HSE06 on r²SCAN geometries run on crystalline germanium (Fd-3m) with 3.4×10²⁰ cm⁻³ of sulfur impurities occupying 0.781% of the lattice sites, periodic array of neutral dopants, at the undoped r2SCAN lattice, no spin-orbit coupling, conduction band edge taken at L (remark: not checked against measurements; its carriers are neither clearly free nor bound) finished: energy of the lowest split conduction-band-edge level in the doped crystal relative to the undoped edge = -0.762 eV, unfolded spectral weight of the lowest component of the split conduction band minimum = 8 %, shift with doping of the next-to-lowest level of the split conduction band minimum (CBM) = -0.047 eV, spectral weight of the second-lowest CBM-derived level = 79 %, shift of the third-lowest component of the split CBM relative to the undoped CBM = 0.216 eV, SW of the third-lowest conduction-band-edge sublevel = 9 %